1. w-aluminium nitride, scandium-hafnium pair (Sc_Al–Hf_Al), charge -1, spin 1, about Cs symmetry, nucleus: Sc with 4 N at 2.09 to 2.15 Å, part of the defect, 2.79 Å from the atom with the most spin: HSE06 (remark: transition-metal guests' couplings missed their lab check; the orbital term is left out, and may be large) ⁴⁵Sc HFC principal component A_ii (smallest by absolute value) -5.23 MHz, intermediate-magnitude principal value of the ⁴⁵Sc hyperfine tensor 6.82 MHz, eigenvalue of the hyperfine matrix A(⁴⁵Sc) with the largest absolute value 26.1 MHz, core contribution to the ⁴⁵Sc Fermi contact term -34.9 MHz